formula  case  functional  remark  Hirshfeld spin population of Mo, N↑ − N↓ [Bohr magnetons]  total spin moment M_tot [Bohr magnetons]
lone molybdenum adatom on suspended monolayer graphene with a subnanometre pore of one missing C6 ring, its 6 rim atoms replaced by oxygen  at the top of the penetration barrier  r²SCAN+rVV10  the spin state depends on the k-mesh  5.14  5.73